ordered Sn0.1Ge0.1Si0.8 (#44), +2% uniaxial strain along [001] | SCAN+rVV10 | energy relative to the unstrained cell: 3.263 meV/atom | uniaxial stress, positive in tension: 2.471 GPa